Calculated properties

Task: estimate the r²SCAN result for interstitial C in a bcc W Σ27 (1 -4 1)/(-11 -4 5) asymmetric GB with 35.4° misorientation (number 26 of 77 candidate sites, most stable first, ranked by a machine-learned force field, solute areal density 0.78 nm⁻²) (remark: not checked against measurements).
Answer: solute energy relative to that at its most favourable site in bulk W (negative values indicate a segregation tendency) -1.78 eV